Simulation summary

At the r2SCAN+D3(BJ) level, WHfS2Se2 (space group Pm) shows a density of 7.722 g/cm³, a mean distance to the nearest neighbour of 2.493 Å, a lattice constant a of 6.582 Å, a lattice constant b of 3.370 Å, a lattice constant c of 11.71 Å and a β of the conventional cell of 104.7 °.
At the PBEsol level, In6AlGaN8 (space group Cm) shows a density of 7.997 g/cm³, a mean distance to the nearest neighbour of 2.174 Å, a lattice constant a of 10.13 Å, a lattice constant b of 4.557 Å, a lattice constant c of 9.038 Å and a β of the conventional cell of 116.7 °.
According to PBEsol, GeHfO8SiSn (space group Pmmm) has a density of 6.850 g/cm³, a mean distance to the nearest neighbour of 1.924 Å, a lattice constant a of 2.998 Å, a lattice constant b of 6.490 Å, a lattice constant c of 6.551 Å and a mean distance from Ge to its 6 nearest neighbours of 1.955 Å.
According to PBE, Si3Sn (space group I-42d) has a density of 4.519 g/cm³, a mean distance to the nearest neighbour of 2.576 Å, a lattice constant a of 7.232 Å, a lattice constant c of 5.703 Å, a mean distance from Sn to its 6 nearest neighbours of 2.838 Å and a mean distance from Si to its 6 nearest neighbours of 2.696 Å.
According to r2SCAN, α-CsI3Pb (space group Pm-3m) has a density of 4.676 g/cm³, a mean distance to the nearest neighbour of 3.438 Å, a lattice constant a of 6.349 Å and a mean distance from I to its 2 nearest neighbours of 3.175 Å. Experiment gives CsI3Pb (Pm-3m) a = 6.289 Å (cubic perovskite).
At the LDA level, Br3Ca4ISi (space group P-43m) shows a density of 2.918 g/cm³, a mean distance to the nearest neighbour of 2.908 Å, a lattice constant a of 6.810 Å, a mean distance from Br to its 4 nearest neighbours of 2.993 Å and a mean distance from I to its 4 nearest neighbours of 3.073 Å.
At the r2SCAN level, Cs3F2KO6P2 (space group Pmn2_1) shows a density of 3.839 g/cm³, a mean distance to the nearest neighbour of 1.942 Å, a lattice constant a of 6.217 Å, a lattice constant b of 8.126 Å, a lattice constant c of 10.85 Å and a mean distance from K to its 7 nearest neighbours of 2.953 Å.
According to PBEsol, CdGe2MgP4 (space group I-4) has a density of 3.829 g/cm³, a mean distance to the nearest neighbour of 2.382 Å, a lattice constant a of 5.734 Å, a lattice constant c of 10.71 Å, a mean distance from Cd to its 4 nearest neighbours of 2.549 Å and a mean distance from Mg to its 4 nearest neighbours of 2.521 Å.